## P21/c ZrO2 with 6.25% of the cations replaced by Ga, charge-balanced by O vacancies at 1.56% site concentration, clamped to the polar phase's (001) plane at +2% biaxial strain, in its own lowest orientation, one quasi-random Zr30Ga2O63 cell
r2SCAN+rVV10 results
remark: not checked against measurements
energy above the polar Pca2_1 film: -57.6 meV per formula unit

## antipolar orthorhombic (Pbca) ZrO2, clamped to the polar phase's (101) plane at -3% biaxial strain, in its own lowest orientation
r2SCAN results
remark: not checked against measurements
energy above the polar Pca2_1 film: -24.6 meV per formula unit

## tetragonal (P42/nmc) HfO2 with La on 6.25% of the cation sites and compensating vacancies on 1.56% of the O sites, clamped to the polar phase's (111) plane at -2% biaxial strain, in its own lowest orientation, one quasi-random Hf30La2O63 cell
r2SCAN+rVV10 results
remark: this method missed its lab check; the tetragonal cell is distorted, and is tetragonal only on average
energy above the polar Pca2_1 film: 11.8 meV per formula unit

## P21/c ZrO2 with 3.12% of the cations replaced by Be, charge-balanced by O vacancies at 1.56% site concentration, clamped to the polar phase's (111) plane at +2% biaxial strain, in its own lowest orientation, one quasi-random Zr31BeO63 cell
LDA results
remark: not checked against measurements
energy above the polar Pca2_1 film: -26.1 meV per formula unit

## polar orthorhombic (Pca21) HfO2 with Nd on 6.25% of the cation sites and compensating vacancies on 1.56% of the O sites, clamped to the polar phase's (111) plane at 0% biaxial strain, in its own lowest orientation, one quasi-random Hf30Nd2O63 cell
r2SCAN+rVV10 results
remark: not checked against measurements
energy above the polar Pca2_1 film: 0.0 meV per formula unit

## polar orthorhombic (Pca21) ZrO2 with N on 3.12% of the anion sites and compensating vacancies on 1.56% of the O sites, clamped to the polar phase's (111) plane at +2% biaxial strain, in its own lowest orientation, Zr32O61N2 cell
LDA results
remark: not checked against measurements
energy above the polar Pca2_1 film: 0.0 meV per formula unit

## polar Pca2₁ phase of HfO2 with 6.25 cat.% Y and 6.25 cat.% Ta, clamped to the polar phase's (001) plane at -2% biaxial strain, in its own lowest orientation, one quasi-random Hf28Y2Ta2O64 cell
HSE06 on r2SCAN+rVV10 geometries results
remark: not checked against measurements
energy above the polar Pca2_1 film: -32.9 meV per formula unit

## oxygen-deficient ZrO2 in the antipolar Pbca phase, with 3.12% of oxygen sites empty and no charge compensation, clamped to the polar phase's (001) plane at +2% biaxial strain, in its own lowest orientation, Zr32O62 cell
HSE06 on r2SCAN+rVV10 geometries results
remark: not checked against measurements
energy above the polar Pca2_1 film: -9.5 meV per formula unit

## tetragonal (P42/nmc) Hf0.5Zr0.5O2, clamped to the polar phase's (011) plane at 0% biaxial strain, in its own lowest orientation, one quasi-random Hf16Zr16O64 cell
r2SCAN+rVV10 results
remark: this method missed its lab check
energy above the polar Pca2_1 film: 58.3 meV per formula unit

## antipolar o-phase (Pbca) of HfO2 in which N replaces 3.12% of the host anions and charge-balancing vacancies take up 1.56% of the O sublattice, clamped to the polar phase's (111) plane at +2% biaxial strain, in its own lowest orientation, Hf32O61N2 cell
r2SCAN results
remark: not checked against measurements
energy above the polar Pca2_1 film: -7.4 meV per formula unit

## antipolar orthorhombic (Pbca) Hf0.5Zr0.5O2 with Sr on 3.12% of the cation sites and compensating vacancies on 1.56% of the O sites, clamped to the polar phase's (001) plane at 0% biaxial strain, in its own lowest orientation, one quasi-random Zr16Hf15SrO63 cell
HSE06 on r2SCAN+rVV10 geometries results
remark: not checked against measurements
energy above the polar Pca2_1 film: -11.0 meV per formula unit

## antipolar orthorhombic (Pbca) Hf0.5Zr0.5O2 with Lu on 6.25% of the cation sites and compensating vacancies on 1.56% of the O sites, clamped to the polar phase's (111) plane at 0% biaxial strain, in its own lowest orientation, one quasi-random Hf15Zr15Lu2O63 cell
r2SCAN results
remark: not checked against measurements
energy above the polar Pca2_1 film: -10.1 meV per formula unit

## polar o-phase (Pca21) Hf0.5Zr0.5O2 containing uncompensated O vacancies at a site concentration of 1.56%, clamped to the polar phase's (001) plane at 0% biaxial strain, in its own lowest orientation, one quasi-random Hf16Zr16O63 cell
HSE06 on r2SCAN+rVV10 geometries results
remark: not checked against measurements
energy above the polar Pca2_1 film: 0.0 meV per formula unit

## t-phase ZrO2 (P42/nmc) with 6.25% Ca (cation-site basis) and 3.12% compensating O vacancies (O-site basis), clamped to the polar phase's (001) plane at 0% biaxial strain, in its own lowest orientation, one quasi-random Zr30Ca2O62 cell
r2SCAN+rVV10 results
remark: this method missed its lab check; the polar phase is strongly distorted; the tetragonal cell is distorted, and is tetragonal only on average
energy above the polar Pca2_1 film: -9.0 meV per formula unit

## antipolar orthorhombic (Pbca) Hf0.5Zr0.5O2 with Mg on 6.25% of the cation sites and compensating vacancies on 3.12% of the O sites, clamped to the polar phase's (001) plane at +2% biaxial strain, in its own lowest orientation, one quasi-random Hf15Zr15Mg2O62 cell
PBEsol results
remark: not checked against measurements
energy above the polar Pca2_1 film: -19.5 meV per formula unit

## polar orthorhombic (Pca21) HfO2 with Sr on 6.25% of the cation sites and compensating vacancies on 3.12% of the O sites, clamped to the polar phase's (111) plane at 0% biaxial strain, in its own lowest orientation, one quasi-random Hf30Sr2O62 cell
LDA results
remark: not checked against measurements
energy above the polar Pca2_1 film: 0.0 meV per formula unit